1. SrAg₄Bi₂ (R3̄m): HSE06 with spin-orbit coupling bandgap calculated using HSE06 with SOC 0.00 eV, topologically nontrivial band gap calculated with HSE06 0.00 eV
2. LiBa3Zn2Si3 (P-62m), spin-orbit: if heavy: linear response in r²SCAN EPC constant λ 0.36
3. YNbB₄ (P6/mmm), (112̄8) slab: r²SCAN E_surf 2.34 J m⁻²
4. gamma-WO₃: r²SCAN, of the electrons alone, at long wavelengths Δn 0.311, refractive index n 2.303; vs experimental value: size of the birefringence = 0.42 (single crystal, 298 K, maximum birefringence, modified Chaulnes method), refractive index = 2.5 (single crystal, 298 K, mean of principal indices, modified Chaulnes method)
5. Y₄Be₄Al₃Si (P6̄m2), spin-orbit: if heavy: isotropic Eliashberg theory in r²SCAN isotropic Eliashberg Tc 7.1 K
6. Ti2CoRu2IrAl2 (R3m): r²SCAN with the gap of HSE06, with independent particles k (film, λ = 365 nm) 2.86, film RI at 365 nm 4.68
7. Fe₅IrB₂ (Amm2): r²SCAN formation energy from the elements -0.20 eV atom⁻¹
8. LiInP (P6₃/mmc): HSE calculated bandgap 1.21 eV
9. Mg₂CoRhO₆ (R3): r²SCAN volume per atom 9.6 Å³/atom
10. NiAs₂O₆ (P3̄1m), temperature: 300: r²SCAN+U+rVV10 (remark: without scattering by spins) maximum directional κL at room temperature from the r2SCAN+U phonon Boltzmann transport equation 28.19 W m-1 K-1, directionally averaged isotopically pure lattice thermal conductivity κ_lat at room temperature from the Boltzmann transport equation with r²SCAN+U 24.67 W m-1 K-1, lattice thermal conductivity along the a axis at room temperature from the Boltzmann transport equation with r2SCAN+U 28.19 W m-1 K-1, lattice contribution to the thermal conductivity along b at room temperature (Peierls–Boltzmann equation, r2SCAN with a Hubbard U correction) 28.19 W m-1 K-1, κph ∥ c (300 K, BTE, r2SCAN with Hubbard U) 16.91 W m-1 K-1
11. Ir₂B (P2₁/m): r²SCAN, intrinsic part, bands filled at 300 K collinear spin Hall conductivity from r2SCAN with spins parallel to the spin current 90 ħ/e S/cm, spin Hall conductivity (r2SCAN) -1 ħ/e S/cm
12. Ba₁₁InSb₂As₇ (Iba2): r²SCAN+rVV10 Λ50 at room temperature (phonon BTE, r2SCAN) 24.0 nm, four-phonon contribution to the total scattering rate of heat-carrying phonons at room temperature (BTE, r2SCAN) 12.0 %
13. Hf₅Tc₃O (P4/mmm): GGA-PBEsol G-modulus 81 GPa, Young's modulus 213 GPa
14. Re₂IrB₆ (Cmcm), double counting: fixed, kelvin: 600, wavelength: 633: r²SCAN+DMFT at 600 K with a fixed double counting PM-phase bandgap Eg in the DMFT calculation of optical spectra 0.0 eV, 633 nm optical reflectivity within DMFT 45 %, optical absorption coefficient α at λ = 633 nm (DMFT) 46.1 per μm, DMFT optical spectral weight below 0.5 eV relative to band theory 96 %, α_sol (flat metal surface, DMFT) 51 %, DMFT luminous transmittance of a 10 nm thick metallic film 25 %
15. L12 ScAl₃ (Pm3̄m), spin-orbit: if heavy: linear response in r²SCAN EPC constant λ 0.20
16. ordered NaIn₀.₅Al₀.₅Sn₂ (P2₁): r²SCAN+rVV10 total magnetic moment per atom 0.00 Bohr magnetons per atom
17. Cs₃MoO₄ (P1̄): r²SCAN+U formation energy from the elements -1.94 eV atom⁻¹
18. CaBi₂O₄ (C2/m): r²SCAN+rVV10 total magnetic moment per atom 0.00 Bohr magnetons per atom
19. Na₄Ca₂H (P3̄m1): r²SCAN+rVV10 total magnetic moment per atom 0.00 Bohr magnetons per atom
20. BeTe (F4̄3m), temperature: 300: Boltzmann equation in PET-MAD, on a structure that the potential relaxed and DFT didn't off-diagonal share of the lattice thermal conductivity at room temperature in an MLIP-based BTE calculation 0.49 %, fraction of the scattering of heat-carrying phonons arising from four-phonon (4ph) processes at room temperature in a Boltzmann transport calculation with a machine learning interatomic potential (MLIP) 14.1 %, thermal-conductivity-weighted median phonon mean free path at room temperature from the BTE with a machine-learning interatomic potential 169.2 nm, κph(300 K) along a from Boltzmann transport with a machine-learned force field 74.89 W m-1 K-1, b-axis lattice thermal conductivity at room temperature (machine-learned interatomic potential, phonon BTE) 74.89 W m-1 K-1, lattice thermal conductivity along the c axis at room temperature (BTE, MLIP) 74.89 W m-1 K-1
21. ScAl₄ (Cmmm): r²SCAN total magnetic moment per atom 0.00 Bohr magnetons per atom
22. Th₂Ti₂O₇ (Fd3̄m): r²SCAN+U largest atomic magnetic moment 0.72 Bohr magnetons, saturation magnetization 0.00 T, magnetic energy difference ΔE = E_other − EFM (lowest-energy other order) -13 meV per magnetic atom
23. Be2SnP2Se (I-4m2): HSE06 with spin-orbit coupling where it matters, over all directions average electron effective mass 0.42 m_0
24. CsAgSnTe₃ (C2/c): HSE calculated bandgap 0.74 eV
25. ScAl₃Ti₄O₁₂ (R3): r²SCAN volume per atom 9.9 Å³/atom
26. Zr4RhN2 (I4/mmm), spin-orbit: if heavy: anisotropic Eliashberg theory in r²SCAN anisotropic Eliashberg Tc with the r2SCAN functional (incl. SOC correction, if any) 8.7 K
27. Cs₂LiCu₅Se₆ (Pmn2₁): r²SCAN total magnetic moment per atom 0.00 Bohr magnetons per atom
28. Ga2SeS (P63mc): HSE06+D3 calculated lowest direct bandgap 2.18 eV, density 4.67 g/cm^3, formation energy ΔEcp relative to the most competing phases 12 meV atom⁻¹
29. CuSiP (R3m), (112̄0) slab: r²SCAN E_surf 0.70 J m⁻²
30. TiSnO₄ (P4̄2₁m): HSE calculated lowest direct bandgap 3.53 eV, density 5.72 g/cm^3, formation energy ΔEcp relative to the most competing phases 52 meV atom⁻¹
31. AgPdAl2O4 (R-3m): r²SCAN, for the best-conducting or the mean polarisation (remark: above a zero of ε1 at 1.45 eV that is too damped to count) lowest plasmon energy for the electric field along the most conductive direction or averaged over directions 5.25 eV
32. SrCaCuSi (R3m): r²SCAN+rVV10 density 3.15 g/cm^3, formation energy ΔEcp relative to the most competing phases 67 meV atom⁻¹, cohesion energy 3.64 eV atom⁻¹, N(EF) 0.55 per eV per atom